Task: estimate the r2SCAN meta-GGA result for Be on Ga's site next to interstitial Be in wurtzite GaN (P63mc) (charge +1, Cs symmetry).
Answer: length of the shortest Be–N bond at the defect center 1.587 angstrom, 2nd shortest Be–N bond length at the defect 1.675 angstrom and total spin magnetic moment 0 μ_B